Computed values

Ca2ScAsS2 (I4/mmm) was studied in r2SCAN+rVV10, where its magnetic moment equals 0.0 μB/atom.
Within HSE, Mo2SiO5 (R32) is found to have a magnetic moment of 0.0 μB/atom.
Zn3SnO5 (zinc tin oxide) (Pbcm) was studied in r2SCAN+rVV10, where its magnetic moment equals 0.0 μB/atom.
Within r²SCAN, SrCa2In2N4 (Cmmm) is found to have a magnetic moment of 0.0 μB/atom.
Ba2O(O2) (P63/mmc) was studied in r²SCAN, where its magnetic moment equals 0.0 μB/atom.
Within r2SCAN+U, Ni3Fe2O6 (C2/m) is found to have a magnetic moment of 0.0 μB/atom.
Within r2SCAN+U, PrEuTiO4 (praseodymium europium titanium oxide) (Pca21) (remark: 4f moments left out; the magnetic order is undecided) is found to have a magnetic moment of 1.1 μB/atom.
Within r²SCAN, Ni4Pd5 (I4/mmm) is found to have a magnetic moment of 0.6 μB/atom.
Nb3VN4 (P63/mmc) was studied in r²SCAN (remark: the magnetic order is undecided), where its magnetic moment equals 0.0 μB/atom.
ZnSnSb2 (P-42c) was studied in r2SCAN+rVV10, where its magnetic moment equals 0.0 μB/atom.
Within r²SCAN, TbH3 (terbium hydride) (C2/m) (remark: 4f moments left out) is found to have a magnetic moment of 0.0 μB/atom.
Cu2RuTe3 (Cm) was studied in r2SCAN+rVV10, where its magnetic moment equals 0.0 μB/atom.